{"formula": "φ-AgIn2", "sg": "I4/mcm, No. 140", "case": "Be-on-In substitution, 1 in 16", "xc": "r2SCAN", "D(E) averaged from about 0.4 eV below to about 0.4 eV above E_F [states/eV per atom]": 0.353}
{"formula": "Nb4Sn3", "sg": "I4/mmm, No. 139", "xc": "r2SCAN+SOC", "D(E) averaged from about 0.4 eV below to about 0.4 eV above E_F [states/eV per atom]": 0.546}
{"formula": "AuAg5", "sg": "P-62m, No. 189", "xc": "r2SCAN", "D(E) averaged from about 0.4 eV below to about 0.4 eV above E_F [states/eV per atom]": 0.267}
{"formula": "SrCu2Al3", "sg": "Cmcm, No. 63", "xc": "HSE06", "D(E) averaged from about 0.4 eV below to about 0.4 eV above E_F [states/eV per atom]": 0.180}
{"formula": "C15 TaCr2", "case": "Pb-on-Cr substitution, 1 in 16", "xc": "LAK", "D(E) averaged from about 0.4 eV below to about 0.4 eV above E_F [states/eV per atom]": 0.757}
{"formula": "Co5Pt3Ni6", "sg": "P3m1, No. 156", "xc": "optB86b-vdW", "remark": "doubtful", "D(E) averaged from about 0.4 eV below to about 0.4 eV above E_F [states/eV per atom]": 1.445, "spin polarization around the Fermi energy [%]": -39.54, "maximum spin magnetic moment on a single atom [Bohr magnetons]": 1.800}
{"formula": "V4MoPt5", "sg": "P4/mmm, No. 123", "case": "Au-on-Pt substitution (site 2 of 3), 10% Au", "xc": "PBEsol", "D(E) averaged from about 0.4 eV below to about 0.4 eV above E_F [states/eV per atom]": 0.829}
{"formula": "MgRh3In2", "sg": "P4/mmm, No. 123", "case": "Tl-on-In substitution, 1 in 8", "xc": "PBEsol", "D(E) averaged from about 0.4 eV below to about 0.4 eV above E_F [states/eV per atom]": 0.294}